Substitutional Co on the Si site at the interstitial-type Frank partial dislocation in Si (silicon) [Fd-3m] (Burgers vector 1/3⟨111⟩, line along ⟨110⟩, fault plane (111), core structure: 5/7 ring, with every atom fourfold, one defect per 15.4 Å of line) was studied in HSE06 on r²SCAN geometries (remark: not checked against measurements), where its thermodynamically stable defect charge state at the core, midgap Fermi level equals 0.00 e, its equilibrium charge state q in the bulk for E_F = E_VBM + E_g/2 equals -1 e, its ε(+1/0) − E_VBM,bulk at the core equals 0.25 eV, its (+1/0) transition level above the bulk valence band maximum for the defect in bulk material equals 0.16 eV, its (0/-1) transition level above the bulk valence band maximum for the defect in bulk material equals 0.53 eV and its (-1/-2) transition level above the bulk valence band maximum for the defect in bulk material equals 0.93 eV.